First-principles data

compound; symmetry; theory; remark; computed energy band gap [eV]
CdCu2Se3SnTe; Cm; HSE06; -; 0.60
MgZnS2; Pmc21; GW (G0W0 from r²SCAN); -; 4.50
C6H4CuNO2; Fdd2; r²SCAN+rVV10; -; 1.11
guanine (C5H5N5O); P21/c; HSE06; -; 3.92
NbRh2; Pnma; r2SCAN; -; 0.00
ordered AgInSe0.5S1.5; C2; HSE06; -; 1.35
FeInLa2O6; P21/c; HSE06; -; 3.51
LaO4Sb; P21/c; HSE06; -; 4.05
BiPm3S8Tl4; R-3m; HSE06; 4f levels left out; 1.64
Cu3CoCr8Se16; P-4m2; HSE06; -; 0.00
As4BaLi4Yb2; Immm; HSE06; -; 0.00
VPd5Pt2; Pbam; r2SCAN; -; 0.00
LaO7PrZr2; Imma; HSE06; 4f levels left out; 5.41
LaMoO4F; C2/m; HSE06; -; 5.32
AgBiO8W2; C2/m; GW (G0W0 from r²SCAN); -; 4.24
NiO6Pd3; Cmmm; HSE06; -; 1.02